DFT results

Compound	Symmetry	System	Method	Remark	Substitution energy [eV]
graphite (C)	P63/mmc	substitutional Be impurity (BeC) (site 1 of 2), 1 in 48	MS0	doubtful: it includes the strain energy of another functional's geometry	4.8